Calculations on EtI adsorbed on Ru(0001), with a full layer of H in fcc hollows (coverage 0.99 per nm², intact) with r²SCAN+rVV10 yield a shortest nonbonded distance from I of the adsorbed species to Ru of the substrate surface of 3.93 Å, a largest adsorption-induced change in C-H bond length of 0.006 Å, a largest adsorption-induced change in I-C bond length of 0.002 Å and a largest Δd(C-C) on adsorption of -0.001 Å.